Calculated properties

Crystal	Space group	Case	Functional	Remark	Result
BaCuAlSi₂	I4̄m2, No. 119	-0.8% uniaxial strain along [001]	SevenNet-l3i5 (machine-learned potential)	without LO-TO splitting	top zone-centre optical mode 305 1/cm
Sc5Ga3N8	R-3m	on the lattice of Sc5Al3N8	r²SCAN0	-	computed E_g (direct) 3.693 eV